Calculated properties

crystal, system, functional, remark, apparent activation energy relative to the gas-phase reactant [eV]
reaction Ir(MeCp)(cod)* → Ir(cyclo[C(CH2)CHCHCHCH])(cod)* + H* on Ir(211) precovered with 7.7 O per nm², "1.82 nm² cell, cod: 1,5-cyclooctadiene", optB88-vdW//rev-vdW-DF2, the same calculation in rev-vdW-DF2 missed its lab check on clean surfaces' barriers, -1.24
the reaction CF2O* → CF2* + O* on Rh(100), -, RPBE//rev-vdW-DF2, -, 1.03
surface reaction HCOOH_ads → COOH_ads + H_ads on Ru(0001) with 5.9 × 10¹⁴ cm⁻² of preadsorbed Cl, lateral cell area: 1.02 nm², optB88-vdW//rev-vdW-DF2, the same calculation in rev-vdW-DF2 missed its lab check on clean surfaces' barriers; any barrier to entering the layer is left out, -0.15
CH3CH(CH3)OH(ad) → CH3CH(CH3)O(ad) + H(ad) on Cp/Mo(110) (Cp precoverage 2.3 × 10¹⁴ cm⁻²), lateral cell area: 1.75 nm², RPBE//rev-vdW-DF2, any barrier to entering the layer is left out, 0.79
reaction TiCpCl3* → TiCpCl2* + Cl* on Al-terminated Al3Ti(110) precovered with 17.1 H per nm², lateral cell area: 1.4 nm², rev-vdW-DF2, "this method missed its lab check on clean surfaces' barriers; the layer rearranges into a higher form than its reference, and a lower one may exist; the search may have missed a lower arrangement of the layer; any barrier to entering the layer is left out", -0.89
"dissociation of adsorbed Si3H8 into adsorbed SiH3SiH2SiH2 and H on I-covered, Si-terminated tetragonal MoSi2(112) (5.6 I nm⁻²)", lateral cell area: 1.24 nm², RPBE//rev-vdW-DF2, "the barrier may be far too high, as the path may not begin at the reactant's lowest pose; the surface itself rearranges; the layer rearranges into a higher form than its reference, and a lower one may exist; the search may have missed a lower arrangement of the layer", 2.48